Computed values

[DFT (r2SCAN)] GeW3 [Pm-3n]: unscreened plasma frequency = 5.90 eV, √⟨v_F²⟩ = 6.93 ×10⁵ m/s, interconnect figure of merit ρλ = 9.97 ×10⁻¹⁶ Ω m²
[DFT (r2SCAN)] Ga4RhSr2Zn3 [P-4m2]: unscreened plasma frequency = 4.97 eV, √⟨v_F²⟩ = 6.56 ×10⁵ m/s, interconnect figure of merit ρλ = 14.6 ×10⁻¹⁶ Ω m², plasma frequency along the direction where it is lowest = 3.12 eV, max. plasma freq. = 5.67 eV, ρ0λ along the best axis = 11.2 ×10⁻¹⁶ Ω m²
[DFT (r2SCAN)] CaYPt2P2 [P-3m1]: unscreened plasma frequency = 4.18 eV, √⟨v_F²⟩ = 8.68 ×10⁵ m/s, interconnect figure of merit ρλ = 24.8 ×10⁻¹⁶ Ω m², plasma frequency along the direction where it is lowest = 0.71 eV, max. plasma freq. = 5.10 eV, ρ0λ along the best axis = 16.7 ×10⁻¹⁶ Ω m²
[DFT (r2SCAN)] GaGe2Ru3Sc3 [P-62m]: unscreened plasma frequency = 2.79 eV, √⟨v_F²⟩ = 3.44 ×10⁵ m/s, interconnect figure of merit ρλ = 23.1 ×10⁻¹⁶ Ω m², plasma frequency along the direction where it is lowest = 1.28 eV, max. plasma freq. = 4.49 eV, ρ0λ along the best axis = 9.49 ×10⁻¹⁶ Ω m²
[DFT (r2SCAN)] CaNi2P2Sr [P-3m1]: unscreened plasma frequency = 4.56 eV, √⟨v_F²⟩ = 4.69 ×10⁵ m/s, interconnect figure of merit ρλ = 13.5 ×10⁻¹⁶ Ω m², plasma frequency along the direction where it is lowest = 0.76 eV, max. plasma freq. = 5.56 eV, ρ0λ along the best axis = 9.23 ×10⁻¹⁶ Ω m²
[DFT (r2SCAN)] Sb2Sc3 [Pnma]: unscreened plasma frequency = 1.90 eV, √⟨v_F²⟩ = 2.24 ×10⁵ m/s, interconnect figure of merit ρλ = 32.7 ×10⁻¹⁶ Ω m², plasma frequency along the direction where it is lowest = 1.52 eV, max. plasma freq. = 2.34 eV, ρ0λ along the best axis = 21.2 ×10⁻¹⁶ Ω m²
[DFT (r2SCAN)] Ni4AlSi3 [R3]: unscreened plasma frequency = 3.10 eV, √⟨v_F²⟩ = 4.26 ×10⁵ m/s, interconnect figure of merit ρλ = 23.4 ×10⁻¹⁶ Ω m², plasma frequency along the direction where it is lowest = 3.05 eV, max. plasma freq. = 3.13 eV, ρ0λ along the best axis = 23.3 ×10⁻¹⁶ Ω m²
[DFT (r2SCAN)] CuGaSi2Sr [I-4m2]: unscreened plasma frequency = 3.78 eV, √⟨v_F²⟩ = 7.43 ×10⁵ m/s, interconnect figure of merit ρλ = 27.0 ×10⁻¹⁶ Ω m², plasma frequency along the direction where it is lowest = 3.17 eV, max. plasma freq. = 4.06 eV, ρ0λ along the best axis = 24.1 ×10⁻¹⁶ Ω m²